Calculated properties

reaction IrCp(CO)2* → Ir(CO)2* + (Cp)* on Ir(111) precovered with 7.4 O per nm², simulation cell of 1.61 nm² in the surface plane
functional: rev-vdW-DF2
remark: this method missed its lab check on clean surfaces' barriers; the barrier may be far too high, as the path may not begin at the reactant's lowest pose; DFT didn't follow the whole path
activation energy (Ea) relative to the adsorbed reactant state: 1.16 eV
ETS relative to the gas-phase reactant: -1.17 eV

reaction MoCp(CO)2(NO)* → MoCp(CO)2* + NO* on Mo(321) precovered with 10.8 NH per nm², simulation cell of 1.67 nm² in the surface plane
functional: rev-vdW-DF2
remark: this method missed its lab check on clean surfaces' barriers; the surface itself rearranges; an adsorbed state may be short-lived; it may split as it lands; the barrier may be far too high, as the path may not begin at the reactant's lowest pose; only an estimate, as no saddle converged
activation energy (Ea) relative to the adsorbed reactant state: 0.79 eV

CH₂CH* scission to C₂H₂* + H* on Si-terminated ZrSi₂ (021) (axis convention c < a < b)
functional: RPBE//rev-vdW-DF2
activation energy (Ea) relative to the adsorbed reactant state: 1.01 eV

AlFI* → AlF* + I* on the Al-terminated Ni₂Al₃(101̄1) surface
functional: r2SCAN+rVV10//rev-vdW-DF2
remark: the same calculation in rev-vdW-DF2 missed its lab check
activation energy (Ea) relative to the adsorbed reactant state: 0.22 eV